compound, symmetry, case, method, remark, result
iridium bismuth oxide Ir₂Bi₅O₁₂, C2/m, -, r2SCAN, -, DOS within ~0.4 eV of EF 0.296 states/eV per atom
Ta-Ni compound TaNi, Pmma, -, r2SCAN, -, DOS within ~0.4 eV of EF 0.843 states/eV per atom
Au8Mg3, C2/m, -, PBEsol, -, "DOS within ~0.4 eV of EF 0.265 states/eV per atom; Voigt–Reuss–Hill shear modulus 39.08 GPa; Hill-averaged Young's modulus 106.7 GPa; ν_VRH 0.365; speed of sound (longitudinal, polycrystalline) 3.539 km/s; polycrystalline shear wave velocity 1.631 km/s"
LaTeO, Cmce, "+1.5% biaxial strain in the (001) plane, other dimensions held", mBEEF, -, DOS within ~0.4 eV of EF 0.182 states/eV per atom
G-phase Al₁₂Mn, -, +1.5% uniaxial strain parallel to [111], LDA, -, DOS within ~0.4 eV of EF 0.304 states/eV per atom
CoGeNi₃Pd₂Si₅, Pmm2, -, PBEsol, -, DOS within ~0.4 eV of EF 0.322 states/eV per atom
Ca-Pd-Ga compound CaPdGa, P2₁/c, -, r2SCAN, -, "DOS within ~0.4 eV of EF 0.383 states/eV per atom; Voigt–Reuss–Hill shear modulus 28.50 GPa; Hill-averaged Young's modulus 73.97 GPa; ν_VRH 0.298; speed of sound (longitudinal, polycrystalline) 4.137 km/s; polycrystalline shear wave velocity 2.221 km/s"
Co-Au-Cu-Sn compound CoAuCu₄Sn₆, P3̄m1, -, SG4, -, DOS within ~0.4 eV of EF 0.445 states/eV per atom
Au7Pd2In2, C2/m, -, MVS, -, DOS within ~0.4 eV of EF 0.350 states/eV per atom
GeNi₂Se₄, Fd3̄m, -, TASK, -, DOS within ~0.4 eV of EF 0.663 states/eV per atom
SrCu2O3, Pmmn, -, PBEsol, -, DOS within ~0.4 eV of EF 0.300 states/eV per atom
Ti-Ta-Co-Al compound TiTa₂CoAl₈, Pmm2, -, PBEsol, -, DOS within ~0.4 eV of EF 0.522 states/eV per atom
Hf4CO, Imma, -, r2SCAN, -, DOS within ~0.4 eV of EF 0.557 states/eV per atom; total energy with respect to the Cmmm structure 67.60 meV per atom
NbPt, Pnma, -, OFR2, -, DOS within ~0.4 eV of EF 0.714 states/eV per atom
nickel niobium germanide NiNbGe₂, P4/nmm, treated as non-magnetic, PBEsol, "doubtful: the average over energy may be far from the value at the Fermi level itself, and can even change the other way", DOS within ~0.4 eV of EF 0.612 states/eV per atom
manganese iron iridium silicide Mn₃Fe₂IrSi₆, C2/m, -, PBEsol, -, DOS within ~0.4 eV of EF 0.617 states/eV per atom; Voigt–Reuss–Hill shear modulus 104.7 GPa; Hill-averaged Young's modulus 275.9 GPa; polycrystalline shear wave velocity 3.595 km/s; Debye temperature from elastic wave velocities 540.7 K
2H-TaS2, P63/mmc, -, LDA+SOC, -, DOS within ~0.4 eV of EF 0.603 states/eV per atom; total energy with respect to the Fmm2 structure -1.26 meV per atom
cesium uranium zirconium telluride CsUZrTe₅, Pmma, -, PBEsol+D3(BJ)-ATM, -, DOS within ~0.4 eV of EF 0.884 states/eV per atom; spin polarisation near the Fermi level 69.15 %; largest atomic spin magnetic moment 1.785 μ_B
Fe3Pt2PdNi6, Pmm2, -, HSE12s, doubtful: the cell isn't fully relaxed, DOS within ~0.4 eV of EF 0.261 states/eV per atom; spin polarisation near the Fermi level -25.46 %; largest atomic spin magnetic moment 3.732 μ_B
Fe-Pd-Ga compound Fe₂Pd₈Ga, C2/m, -, PBEsol+SOC, -, DOS within ~0.4 eV of EF 0.758 states/eV per atom; largest atomic spin magnetic moment 3.134 μ_B; largest absolute orbital contribution to an atom's magnetic moment 0.057 μ_B
VNbO4, Cmm2, spins up-up-down, EV93, -, DOS within ~0.4 eV of EF 0.568 states/eV per atom; spin polarisation near the Fermi level 28.77 %; largest atomic spin magnetic moment 1.554 μ_B
S₆SeTeZr₄, P3m1, -, LDA, -, DOS within ~0.4 eV of EF 0.236 states/eV per atom
GePd₂SiTi₂, P2₁/m, under 8 GPa pressure, GAM, "doubtful: the average over energy may be far from the value at the Fermi level itself, and can even change the other way", DOS within ~0.4 eV of EF 0.471 states/eV per atom
manganese iodide MnI₃, P6₃/mcm, udud magnetic order, BEEF-vdW, -, DOS within ~0.4 eV of EF 0.807 states/eV per atom; largest atomic spin magnetic moment 3.865 μ_B; relative total energy (ferromagnetic start = 0) 17.99 meV per Mn atom
Ru-Co-Ni compound Ru₅Co₂Ni₅, C2/m, -, HSE06, -, DOS within ~0.4 eV of EF 0.504 states/eV per atom; spin polarisation near the Fermi level -8.68 %; largest atomic spin magnetic moment 2.176 μ_B
Ru-Cu-Al compound RuCu₃Al₈, C222, ε_biax = +2.4% in the (010) plane, PBEsol, -, DOS within ~0.4 eV of EF 0.413 states/eV per atom; mean biaxial stress (tension positive) 3.264 GPa
Nb4MoGa, P4/mcc, -, LDA, -, DOS within ~0.4 eV of EF 1.112 states/eV per atom
Co6Cu3AlIn2, C2/m, -, PBEsol, -, DOS within ~0.4 eV of EF 1.131 states/eV per atom; spin polarisation near the Fermi level -68.52 %; Voigt–Reuss–Hill shear modulus 63.00 GPa; Hill-averaged Young's modulus 167.5 GPa; largest atomic spin magnetic moment 1.323 μ_B; ν_VRH 0.330
hafnium titanium tantalum silicide HfTiTa₂Si₈, P2, shear strain of +6.75% between the [001] and [010] directions, rev-vdW-DF2, -, DOS within ~0.4 eV of EF 0.285 states/eV per atom; E(ε) − E(0) 20.64 meV per atom; shear stress 6.598 GPa
molybdenum chromium ruthenium nitride Mo₂CrRuN₄, P3̄m1, "P3̄m1 ordering, 18% unlike pairs", HSE06, -, DOS within ~0.4 eV of EF 0.441 states/eV per atom
PdPt3Al8, Pm-3m, -, PBEsol+SOC, doubtful, DOS within ~0.4 eV of EF 0.340 states/eV per atom
hafnium tin niobium sulfide HfSn₂NbS₈, C2/m, -, r2SCAN, -, DOS within ~0.4 eV of EF 0.275 states/eV per atom